{"compound": "Si0.5Ge0.5(100), dimers OH-terminated on Si and H-terminated on Ge, alternating sides along the row", "system": "band of the Si-O stretch of OH bonded to Si (mixed with the bend of OH bonded to Si; motion of the slab's own bonds; one mode per cell) at the reacting site after the step O-H* + Hf(NMe2)4 → O-Hf(NMe2)3* + HNMe2, computational cell 1.2 nm² in area", "method": "rev-vdW-DF2", "remark": "not checked against measurements; one random arrangement of the alloy; the product may have lower forms", "I_IR per cell (E ⊥ surface) [km/mol]": 33}
{"compound": "a-InGaO (In:Ga = 1:2)", "system": "Ga atom (with a share of the trapped electrons; neighbours O at 1.78, 1.93 and 1.94 Å; nearest metal Ga at 2.39 Å; 2.5 Å from the defect) at an O vacancy holding one H (charge -1; as H on metal; the missing O was bonded to 3 Ga; nearest metals Ga at 1.9 Å, Ga at 2.2 Å, Ga at 2.5 Å, Ga at 2.5 Å and Ga at 2.9 Å)", "method": "r²SCAN ΔSCF", "remark": "not checked against measurements; a learned potential made the glass; metals trap two of the electrons, and in HSE06 such forms are almost never as stable as charge +1; includes a lasting rearrangement of the glass; without the cell's charged background, about 0.2 eV higher per unit of positive charge", "Ga 2p binding energy relative to the average for gallium in the defect-free film [eV]": -0.83}
{"compound": "antiparallel bilayer of CdI2-type ZnBr2 on SnS2 sliding from AbC AcB to AbC BaC stacking", "system": "stacking sequence read from the bottom up, capital letters denote anions, lattice-matched by strain", "method": "rev-vdW-DF2", "remark": "not checked against measurements; sensitive to the choice of valence shells", "interlayer binding energy per area in AbC AcB stacking [meV/Å²]": 14.96, "energy barrier to interlayer sliding away from AbC AcB stacking [meV per unit cell]": 14.42, "areal sliding energy barrier out of AbC AcB stacking [meV/Å²]": 1.215, "energy barrier to interlayer sliding away from AbC BaC stacking [meV per unit cell]": 12.70, "peak shear stress τ_max, sliding from the AbC AcB stacking [MPa]": 283}
{"compound": "amorphous In-Zn oxide (In:Zn = 1:3)", "system": "Zn atom (with a share of the trapped electrons; neighbours O at 2.03 and 2.10 Å; H at 1.58 Å; nearest metal Zn at 2.66 Å; 1.28 Å from the defect) at an O vacancy holding one H (charge -1; as H on metal; the missing O was bonded to 1 In and 3 Zn; nearest metals Zn at 1.3 Å, In at 2.0 Å, Zn at 2.1 Å, Zn at 2.3 Å and Zn at 3.1 Å)", "method": "r²SCAN ΔSCF", "remark": "not checked against measurements; a learned potential made the glass; it may ionize in a larger cell; metals trap two of the electrons, and in HSE06 such forms are almost never as stable as charge +1; without the cell's charged background, about 0.2 eV higher per unit of positive charge", "Zn 2p binding energy relative to the average for zinc in the defect-free film [eV]": 0.45}
{"compound": "reactant-side complex (gas-phase oxidative addition, Ru(CH2CHCH2)2 + CH3OH → RuH(CH2CHCH2)2(CH3O))", "system": "2S+1 = 1", "method": "PW6B95-D3(BJ)//ωB97X-D3(BJ)", "remark": "not checked against measurements", "enthalpy relative to the separated reactants at 298 K [kJ mol⁻¹]": -59.3}
{"compound": "the reaction AlH2F* → AlHF* + H* on Al-terminated D023-ZrAl3(110)", "method": "harmonic transition-state theory on optB88-vdW//rev-vdW-DF2", "remark": "the same calculation in rev-vdW-DF2 missed its lab check on barriers", "decadic logarithm of the forward rate coefficient in s⁻¹ at 200 °C": 10.8, "decadic logarithm of the forward rate coefficient in s⁻¹ at 300 °C": 11.3, "decadic logarithm of the forward rate coefficient in s⁻¹ at 400 °C": 11.6, "log10(k_rev/s⁻¹) at 300 °C, per site at unit coverages": 12.1, "log10 of the reactive sticking probability at 300 °C": 0.0}
{"compound": "β-Si3N4(0001) with Cl and NH coverages of 6.0 and 6.0 nm⁻²", "system": "etch step (*N)2(*NH)SiCl + H2O(g) → (*N)2SiCl(OH)···*NH2 (H2O adding across the Si-N back bond (to *NH)), simulation box with 1.50 nm² in-plane area", "method": "HSE06-D3(BJ)//r²SCAN+rVV10 with a CCSD(T) cluster correction", "remark": "not checked against measurements", "initial-state adsorption energy E_ad (negative for binding) [eV]": -0.15}
{"compound": "gaseous Ni(PMe3)", "system": "name: (trimethylphosphine)nickel", "method": "binary-encounter-Bethe (BEB) theory on G0W0 levels//ωB97X-D3(BJ)", "remark": "not checked against measurements; a ground state's spin is unsure", "peak value of the total electron ionisation cross-section Q_ion [Å²]": 21.0, "electron energy at the peak of the ionisation cross section [eV]": 77}
{"compound": "decomposition of adsorbed COOH to adsorbed CO and adsorbed OH on Si/Ti-terminated Ti5Si3(0001)", "method": "optB88-vdW//rev-vdW-DF2", "remark": "not checked against measurements; the program warned about an electronic state", "Δ_rE for separately adsorbed species [eV]": -2.28}
{"compound": "ZrC", "space_group": "Fm-3m", "system": "Pt on Zr's site, rich limits set by the pure elements or spontaneous vacancies, ignoring other compounds", "method": "optB86b-vdW on r²SCAN geometries", "remark": "not checked against measurements", "dissolution energy of Pt from bulk Pt (Zr-rich) [eV]": 4.23, "dissolution energy of Pt from bulk Pt (C-rich) [eV]": 3.04}
{"compound": "low-density amorphous InGaZnO4 (5.53 g/cm³)", "system": "In atom (bonded to 5 O; 3.69 Å from the defect) at two interstitial H from a split H2 (charge 0; as one H on metal and a hydroxyl; the metals nearest to either H are Zn at 1.7 Å, Zn at 1.7 Å, Zn at 2.3 Å, Ga at 2.4 Å and Ga at 2.6 Å)", "method": "LAK on r²SCAN geometries", "remark": "such values missed their lab check, which had only other elements; a learned potential made the glass", "quadrupole coupling constant C_Q of ¹¹⁵In [MHz]": 158}
{"compound": "MoN", "space_group": "Pnma, No. 62", "system": "vacancy-mediated migration of vanadium, Mo-site substitution plus Mo vacancy, b < c < a cell convention", "method": "PBEsol on r²SCAN geometries", "V magnetic moment in the lowest-energy configuration [μB]": 0}
{"compound": "a shorted capacitor of wurtzite Al0.67Sc0.33N (0001) between Pt(111) electrodes", "system": "8 cation planes thick, ordered alloy with zigzag chains of the rarer cation, fcc Pt strained to fit the film, abrupt single-domain model, polarized from bottom to top, with one N vacancy in the layer of cation plane 4 from the bottom, one per 55 Å², neutral cell", "method": "r²SCAN+rVV10", "remark": "not checked against measurements", "d(vacancy–nearest Sc) after relaxation [Å]": 2.09, "d(vacancy–nearest N) after relaxation [Å]": 2.99, "d(vacancy–nearest Al) after relaxation [Å]": 1.92}
{"compound": "antipolar orthorhombic (Pbca) HfO2 with La on 6.25% of the cation sites and Nb on 6.25% of the cation sites", "system": "clamped to the polar phase's (001) plane at +2% biaxial strain, in its own lowest orientation, one quasi-random Hf28La2Nb2O64 cell", "method": "DFT-r2SCAN", "remark": "not checked against measurements", "total energy difference with respect to the Pca2_1 ferroelectric film [meV per formula unit]": -9.0}
{"compound": "Sn_Ge-doped rutile-type GeO2 (P42/mnm) at 2.08% Ge-site occupancy (7.5×10^20 cm^-3)", "system": "neutral dopants arranged periodically, fixed undoped r2SCAN cell, without spin-orbit interaction", "method": "LAK on r²SCAN geometries", "remark": "not checked against measurements", "doped-to-undoped conduction band velocity ratio at the filling level for one electron per dopant, corrected for supercell band folding": 1, "conduction-band spectral weight after unfolding, at the energy one electron per impurity atom would reach [%]": 99, "contribution of tin orbitals to the conduction band at the hypothetical Fermi surface for one electron per dopant [%]": 0.9, "projected weight of the undoped conduction band on the atom to be replaced, at the level one electron per dopant would reach [%]": 1.2}
{"compound": "am-Ga2O3", "system": "Ga atom (bonded to 5 O; 3.77 Å from the defect) at an O vacancy holding two H (charge +2; as one H on metal and a hydroxyl; the missing O was bonded to 3 Ga; nearest metals Ga at 1.8 Å, Ga at 1.8 Å, Ga at 2.3 Å, Ga at 2.9 Å and Ga at 3.3 Å)", "method": "DFT-r2SCAN", "remark": "not checked against measurements; a learned potential made the glass; without the cell's charged background, about 0.2 eV higher per unit of positive charge; with the core hole its sign may differ", "initial-state Ga 1s core-level binding energy shift relative to the Ga average in the defect-free film [eV]": -0.06, "Ga 1s binding energy shift in the initial-state approximation, relative to the same atom without the defect [eV]": 0.09}
{"compound": "antiferrodistortive SrTiO3", "system": "Ti-site Au (AuTi), charge -1, atom: Sr with 12 O at 2.59 to 3.16 Å, 3.4 Å from the defect", "method": "r²SCAN ΔSCF", "remark": "such values missed their lab check, which had only other elements", "Sr 3d core-level binding energy shift from the defect-free crystal [eV]": 0.08, "Sr 3d BE shift due to initial-state effects, relative to the perfect lattice [eV]": 0.09, "ΔE_B(Sr 3d) due to final-state effects (vs. the pristine host) [eV]": -0.01}
{"compound": "Y2Si2O7 in non-crystalline form", "system": "one Ne atom, at one cell's bottleneck, in a ring of 2 Y, 2 Si and 4 O atoms, centred 1.53 Å from the nearest atom of the undisturbed glass, closest contact Ne to O 2.32 Å, at the transition state", "method": "r²SCAN+rVV10", "remark": "a learned potential made the glass; bonds of the glass change", "q_Bader(Ne) [e]": -0.05, "Δr_max of the host atoms [Å]": 1.00, "glass strain energy [eV]": 0.95}
{"compound": "the product complex of the gas-phase ligand exchange Pt(CH3)2(cod) + AlH(CH3)2 → PtH(CH3)(cod) + Al(CH3)3", "system": "singlet; cod: 1,5-cyclooctadiene", "method": "ωB97M-V//ωB97X-D3(BJ)", "remark": "not checked against measurements", "enthalpy relative to the separated reactants at 298 K [kJ mol⁻¹]": -100.2}
{"compound": "reaction Rh(cod)(Cp)* → Rh(Cp)* + cod* on Rh(111) precovered with 7.6 O per nm²", "system": "1.57 nm² cell, cod: 1,5-cyclooctadiene", "method": "r²SCAN+rVV10//rev-vdW-DF2", "remark": "the same calculation in rev-vdW-DF2 missed its lab check on clean surfaces' barriers; the layer rearranges into a higher form than its reference, and a lower one may exist; the layer has a lower arrangement that the search missed; the saddle has no imaginary mode on a rigid slab; the energy of spin polarization is rev-vdW-DF2's; the search may have missed a lower arrangement of the layer; DFT didn't follow the whole path; the slab's lower magnetic state isn't used", "forward activation barrier from the adsorbed reactant [eV]": 1.97}
{"compound": "cuprite (Cu2O)", "system": "Zn–vacancy defect pair (ZnCu–VCu), charge state 0", "method": "DFT-r2SCAN", "average Bader charge of 4 O atoms 2.0 Å from the defect center [e]": -1.13, "average Bader charge of 4 Cu atoms 2.7 Å from the defect center [e]": 0.53, "average Bader charge of 3 Cu atoms 3.2 Å from the defect center [e]": 0.54, "average Bader charge of 4 Cu atoms 3.7 Å from the defect center [e]": 0.55}
{"compound": "α-AlF3(01-12) at its sixfold site", "system": "reaction Al* + 3 F* + 3 SiH4(g) → Al vacancy + AlH3(g) + 3 SiH3F(g) at a top Al atom (originally bonded to 6 F), 1.92 nm² cell", "method": "RPBE//r²SCAN+rVV10", "remark": "r2SCAN+rVV10 missed its lab check on which materials etch", "overall reaction energy per atom removed [eV]": 5.20}
{"compound": "Ag", "space_group": "Fm-3m, No. 225", "system": "Zn_Ag at the 1/2⟨110⟩ edge dislocation, 1/2⟨110⟩(111) slip system, dislocation line along ⟨112⟩, one defect every 9.9 Å along the dislocation", "method": "r²SCAN on PBEsol geometries", "remark": "this method missed its lab check", "segregation energy to the dislocation, sign chosen so that positive means attraction [eV]": 0.14}
{"compound": "amorphous In-Ga-Zn oxide (In:Ga:Zn = 5:1:3)", "system": "O atom (bonded to 2 In and 2 Zn; 3.18 Å from the defect) at an O vacancy (charge +2; the missing O was bonded to 2 In and 2 Zn; nearest metals Zn at 2.4 Å, In at 2.6 Å, Zn at 2.6 Å, In at 2.7 Å and In at 3.3 Å)", "method": "DFT-r2SCAN", "remark": "such values missed their lab check; a learned potential made the glass; includes a lasting rearrangement of the glass", "¹⁷O quadrupolar coupling constant C_Q [MHz]": -2.25, "η (EFG)": 0.64}
{"compound": "gaseous AlMe3(PMe3)", "system": "name: trimethyl(trimethylphosphine)aluminium", "method": "CCSD(T)//ωB97X-D3(BJ)", "remark": "not checked against measurements", "IP_vert [eV]": 8.89, "IP_ad [eV]": 7.78}
{"compound": "amorphous In-Ga-Zn oxide (In:Ga:Zn = 1:3:2)", "system": "O atom (bonded to 1 Ga and 3 Zn; 2.95 Å from the defect) at an O vacancy holding one H (charge -1; as H on metal; the missing O was bonded to 2 Ga and 1 Zn; nearest metals Ga at 1.5 Å, Ga at 1.6 Å, Zn at 2.0 Å, Ga at 3.5 Å and Zn at 3.5 Å)", "method": "DFT-r2SCAN", "remark": "such values missed their lab check; a learned potential made the glass; metals trap two of the electrons, and in HSE06 such forms are almost never as stable as charge +1; the sign means little, as η is near 1", "¹⁷O quadrupolar coupling constant C_Q [MHz]": 3.40, "η (EFG)": 0.90}
{"compound": "gas-phase dissociative electron attachment e⁻ + Nb(O)HEt2 → Nb(O)HEt + C2H5⁻", "method": "ωB97M-V//ωB97X-D3(BJ)", "remark": "not checked against measurements", "0 K thermochemical limit for the reaction [eV]": 3.05}
{"compound": "2H-AlN", "system": "B–Ca defect pair (BAl–CaAl), charge +1, spin 1, about C1 symmetry, nucleus: B with 3 N at 1.45 to 1.54 Å, part of the defect, 2.82 Å from the atom with the most spin", "method": "DFT-HSE06", "remark": "in a test radical the isotropic part was over 25% off the all-electron value", "smallest-magnitude principal value of the ¹¹B hyperfine tensor [MHz]": -0.14, "principal ¹¹B hyperfine coupling constant with the second-largest absolute value [MHz]": 0.16, "¹¹B hyperfine tensor eigenvalue of largest magnitude [MHz]": 1.05, "core contribution to A_iso(¹¹B) [MHz]": 0.41}
{"compound": "a-InZnO (In:Zn = 2:1)", "system": "Zn atom (neighbours O at 1.94, 1.98, 1.98 and 2.01 Å; nearest metal In at 2.95 Å), undefected host, quenched structure no. 6", "method": "DFT-r2SCAN", "remark": "not checked against measurements; a learned potential made the glass", "initial-state Zn 1s core-level binding energy shift relative to the Zn average in the defect-free film [eV]": 0.06}
{"compound": "reaction Ir(MeCp)(chd)* → Ir(cyclo[CH2CHCHCHCHCH])(MeCp)* + H* on Ir(211) precovered with 1.6 (MeCp) per nm²", "system": "1.82 nm² cell, chd: 1,3-cyclohexadiene", "method": "harmonic transition-state theory on r²SCAN+rVV10//rev-vdW-DF2", "remark": "the same calculation in rev-vdW-DF2 missed its lab check on clean surfaces' barriers; may be too fast, as any rise to the separated fragments isn't counted", "log10 of the reactive sticking probability at 300 °C, assuming no blocking by the layer": 0.0}
{"compound": "4H-SiC slab with SiO2-covered polar surfaces", "system": "added N atom (bonded to 2 H at 1.01 Å and 1 C at 1.47 Å; 0.7 Å into the amorphous SiO2 from the interface at the C face (000-1) of 4H-SiC) at a C dangling bond (backed by three Si) with added NH2 (charge 0; 0.6 Å into the amorphous SiO2 from the interface at the C face (000-1) of 4H-SiC) in a stack", "method": "r²SCAN ΔSCF on HSE06 geometries", "remark": "atoms' shifts narrowly missed their lab check; one small model of the interface", "N 1s BE (vs. 4H-SiC VBM, calibrated to one measured line) [eV]": 397.00}
{"compound": "gas-phase dissociative electron attachment e⁻ + Nb(SiMe3)F4 → NbF4⁻ + SiMe3", "method": "PBE0-D3(BJ)//ωB97X-D3(BJ)", "remark": "not checked against measurements", "0 K thermochemical limit for the reaction [eV]": 0.58}